First-principles data

Compound & Symmetry & Functional & Remark & Result \\
\hline
Mn$_3$SiO$_4$F$_2$ & Pnma, orthorhombic & r2SCAN+U & - & largest atom-resolved magnetic moment 4.22 Bohr magnetons; magnetization 0.00 T; energy by which FM order is favored over the best competing order -23 meV per magnetic atom \\
Ca$_{15}$Cu$_{16}$VO$_{32}$ & Fmm2, orthorhombic & r2SCAN+U & the magnetic order is undecided & largest atom-resolved magnetic moment 1.50 Bohr magnetons; magnetization 0.03 T; magnitude of the spin polarization at the Fermi level 0.00 % \\
Li$_3$GdP$_2$ & P$\bar{3}$m1, trigonal & DFT-r2SCAN & the magnetic order is undecided & largest atom-resolved magnetic moment 7.01 Bohr magnetons; magnetization 0.00 T; energy by which FM order is favored over the best competing order 0.0 meV per magnetic atom \\
WMn8Ni9Al18 & C2/m & DFT-r2SCAN & - & largest atom-resolved magnetic moment 3.13 Bohr magnetons; magnetization 0.60 T; magnitude of the spin polarization at the Fermi level 2 %; energy by which FM order is favored over the best competing order 4 meV per magnetic atom \\
barium manganate & Pnma, orthorhombic & r2SCANh & the magnetic order is undecided & largest atom-resolved magnetic moment 0.78 Bohr magnetons; magnetization 0.13 T; energy by which FM order is favored over the best competing order 1 meV per magnetic atom \\
La$_4$PtCu$_3$ & Pmm2, orthorhombic & DFT-r2SCAN & the magnetic order is undecided & largest atom-resolved magnetic moment 0.05 Bohr magnetons; magnetization 0.02 T; magnitude of the spin polarization at the Fermi level 3 % \\
Fe3Pd4 & C2/m & DFT-r2SCAN & - & largest atom-resolved magnetic moment 3.29 Bohr magnetons; magnetization 1.26 T; magnitude of the spin polarization at the Fermi level 54 %; energy by which FM order is favored over the best competing order 19 meV per magnetic atom \\
Zn2CoTeO6 & C2/c & r2SCAN+U & - & largest atom-resolved magnetic moment 2.59 Bohr magnetons; magnetization 0.00 T; energy by which FM order is favored over the best competing order -3 meV per magnetic atom \\
Ca$_{12}$RuV$_7$O$_{32}$ & P1, triclinic & PBE0 & the magnetic order is undecided & largest atom-resolved magnetic moment 0.49 Bohr magnetons; magnetization 0.02 T \\
BaMgNi$_2$ & Pmma, orthorhombic & DFT-r2SCAN & the magnetic order is undecided & largest atom-resolved magnetic moment 0.19 Bohr magnetons; magnetization 0.04 T; magnitude of the spin polarization at the Fermi level 17 %; energy by which FM order is favored over the best competing order 1 meV per magnetic atom \\
NpCo2Si2 & I4/mmm & DFT-r2SCAN & - & largest atom-resolved magnetic moment 3.50 Bohr magnetons; magnetization 0.00 T; magnitude of the spin polarization at the Fermi level 0.00 %; energy by which FM order is favored over the best competing order -15 meV per magnetic atom \\
GdV3O9 & P21/m & r2SCAN+rVV10 & - & largest atom-resolved magnetic moment 6.86 Bohr magnetons; magnetization 0.00 T; energy by which FM order is favored over the best competing order -1 meV per magnetic atom \\
Sc$_{11}$Ga$_{20}$WO$_{48}$ & F222, orthorhombic & DFT-r2SCAN & the magnetic order is undecided & largest atom-resolved magnetic moment 0.61 Bohr magnetons; magnetization 0.01 T; energy by which FM order is favored over the best competing order 0.0 meV per magnetic atom \\
Ce$_2$InO$_2$ & I4/mmm, tetragonal & r2SCAN+rVV10 & - & largest atom-resolved magnetic moment 0.72 Bohr magnetons; magnetization 0.00 T; magnitude of the spin polarization at the Fermi level 0.00 %; energy by which FM order is favored over the best competing order -5 meV per magnetic atom \\
La5Ga & C2/m & DFT-r2SCAN & the magnetic order is undecided & largest atom-resolved magnetic moment 0.22 Bohr magnetons; magnetization 0.02 T; magnitude of the spin polarization at the Fermi level 3 %; energy by which FM order is favored over the best competing order 2 meV per magnetic atom \\
FeB$_2$O$_4$ & P$\bar{1}$, triclinic & r2SCAN+U & - & largest atom-resolved magnetic moment 3.48 Bohr magnetons; magnetization 0.00 T; energy by which FM order is favored over the best competing order -14 meV per magnetic atom \\